At the r2SCAN+D3(BJ) level, C<sub>18</sub>H<sub>12</sub>N<sub>2</sub>S<sub>2</sub> [C2] shows an electron effective mass m* of 2.80 mₑ. According to DFT (PBEsol), NbB2 [P6/mmm] (on the lattice of CrB2) (remark: without LO-TO splitting) has a highest Γ-point phonon frequency of 1014 1/cm. At the r2SCAN+rVV10 level, VZrHfTe<sub>6</sub> [Cm] shows a computed band gap of 0.0 eV. At the HSE03 level, MnCuSr<sub>2</sub>O<sub>3</sub>Se [P4/nmm] shows a net magnetization of 0.5 Bohr magnetons per atom. At the WC level, Mn<sub>2</sub>GaLiO<sub>6</sub> [R3] ((0001)-layered antiferromagnetic order) shows a computed direct band gap of 1.142 eV. According to TM, PbGe5 [P21/m] has a DOS within ~0.4 eV of E<sub>F</sub> of 0.102 states/eV per atom. At the DFT (PBEsol) level, CoRuSi [P4/nmm] (biaxially strained by +3% in the (001) plane, cell otherwise fixed) shows a net magnetization of 0.4 Bohr magnetons per atom. At the vdW-DF2 level, CuAgCrO4 [I-4] (remark: doubtful) shows a harmonic mean of the directional hole effective masses of 1.430 mₑ. According to HSE06 hybrid DFT, Li<sub>3</sub>PSe<sub>4</sub> [Pmn2<sub>1</sub>] (biaxially strained by -2.4% in the (010) plane, cell otherwise fixed) (remark: doubtful) has a harmonic mean of the directional hole effective masses of 1.158 mₑ. According to DFT (PBEsol), CsAsH [C2/m] (remark: doubtful) has an electron effective mass m* of 0.41 mₑ. According to PET-OMat-S (machine-learned potential), Ir<sub>3</sub>PtZr<sub>2</sub>Si<sub>4</sub> [P-4m2] (lattice fixed to that of Zr<sub>2</sub>PtNi<sub>3</sub>Si<sub>4</sub>) has an isotropic shear modulus μ (Hill approximation) of 76.98 GPa, a Hill Young's modulus E<sub>H</sub> of 214.3 GPa, an elastic stiffness coefficient c<sub>11</sub> of 386.8 GPa, an elastic stiffness coefficient c<sub>12</sub> of 292.3 GPa, an elastic stiffness coefficient c<sub>13</sub> of 290.1 GPa and an elastic stiffness coefficient c<sub>33</sub> of 461.7 GPa. According to rMS-RPBEl, 1T-NbS<sub>2</sub> has a DOS within ~0.2 eV of E<sub>F</sub> of 0.591 states/eV per atom and a mean Fermi velocity ⟨v<sub>F</sub>⟩ of 4.558 10⁵ m/s. At the DFT-LDA level, Ca2SF2 [P-3m1] shows a volume of 16 Å³/atom. According to PET-OMAD-S (machine-learned potential), Hg<sub>9</sub>BeMg<sub>2</sub>S<sub>6</sub>Te<sub>6</sub> [Cm] has a volume of 28 Å³/atom. According to DFT (PBEsol), PdBaSb [P6<sub>3</sub>/mmc] has a formation energy of -0.9 eV per atom. According to HSE06+D3, C<sub>18</sub>H<sub>10</sub>Cl<sub>2</sub>O<sub>2</sub>Se<sub>2</sub> [P2<sub>1</sub>/c] has a ρ<sub>calc</sub> of 2.009 g/cm³, a mean nearest-neighbour (NN) spacing of 1.272 Å, a lattice parameter a of 4.758 Å, a lattice constant b of 16.32 Å, a lattice constant c of 10.42 Å and a lattice angle β of the conventional cell of 95.30 deg.